First-principles data

compound  space group  functional  result
AgZnInSe3  Cm  DFT-r2SCAN  bulk elastic modulus 55 GPa
Fe2Al13  P-1  DFT-r2SCAN  atomic volume 15 Å3/atom
Ag2InAlSe4  I-4  r2SCAN+rVV10  formation energy from the elements -0.6 eV/atom
Sc$_6$GeS$_4$  Cmcm, orthorhombic  DFT-r2SCAN  bulk elastic modulus 97 GPa
CsPt$_4$Ge$_4$  I4/m, tetragonal  DFT-r2SCAN  bulk elastic modulus 99 GPa
NdHfSbO$_6$  P312, trigonal  DFT-r2SCAN  ion-clamped dielectric constant (r²SCAN) 3.82
Co$_3$OsO$_8$  Immm, orthorhombic  DFT-r2SCAN  atomic volume 9 Å3/atom
(105) CaZnBi$_2$ surface  I4/mmm, tetragonal  DFT-r2SCAN  E$_{vac}$ − E$_F$ 3.7 eV